- CdSnGe2O7 in C2, -1% uniaxial strain along [100]: LDA electron effective mass m* 0.24 m_e
- NaLiTaNbO6 in R3: GGA-PBEsol electron effective mass m* 1.15 m_e
- La2ScAlO6 in P4/mmm, at 6 GPa: GGA-PBE electron effective mass m* 0.61 m_e
- SnSi₅Ge₆ in C2, #5: GFN1-xTB (tight binding) electron effective mass m* 0.35 m_e
- NaBr (sodium bromide) in Pm3̄m, #221, on the lattice of NaCl: LDA electron effective mass m* 0.26 m_e
- Ba₂ZrTiO₆ in P4/mmm, #123, +1.2% biaxial strain in the (001) plane: GGA-PBE (remark: doubtful: the result may have an error that comes from the set-up or the analysis) electron effective mass m* 0.60 m_e
- MoSTe, two-dimensional (2D) nanosheet, -2% uniaxial strain along a shortest lattice vector: GGA-PBEsol (remark: doubtful) electron effective mass m* 0.63 m_e
- CsKBr₂ in P3̄m1, #164: r²SCAN electron effective mass m* 0.40 m_e
- Ba₂ZnTeO₆ in Fm3̄m, #225, +2% biaxial strain in the (001) plane, other dimensions held: GGA-PBEsol electron effective mass m* 0.17 m_e
- SnGeO₄ in P2/c, #13, +2% biaxial strain in the (001) plane, other dimensions held: SCAN electron effective mass m* 0.17 m_e
- In₃AlO₆ in R3, #146: GGA-PBEsol electron effective mass m* 0.20 m_e
- Ge₃Si₂ in R3̄m, #166: GGA-PBEsol (remark: doubtful: the gap is so narrow that the bands may be inverted) electron effective mass m* 0.26 m_e